Computed values

| crystal | space group | system | functional | remark | energy of formation [eV] |
|---|---|---|---|---|---|
| Ta4Cr9 | #166 | neutral tantalum vacancy (V_Ta) (16-fold site), 52-atom cell, Cr-rich | r²SCAN+rVV10 | - | 5.74 |
| In6GaBi | #123 | neutral gallium interstitial (Ga_i), 32-atom cell, from the pure elements | r²SCAN+D4 | doubtful: it includes the strain energy of another functional's geometry | 0.19 |
| Hf2V3Pt | #166 | neutral platinum vacancy (Vac_Pt), 24-atom cell, from the pure elements | r²SCAN+rVV10+SOC | - | 5.96 |
| Mg2CdZn2O5 | #166 | neutral cadmium antisite on the magnesium site (Cd_Mg), 40-atom cell, from the pure elements | LDA | doubtful: it includes the strain energy of another functional's geometry | 3.83 |